[r2SCAN+rVV10] orthorhombic RbCuTeS₃ in Pbca: bulk modulus K = 25 GPa
[DFT-r2SCAN] SrYMgFeO6 in Pc: bulk modulus K = 157 GPa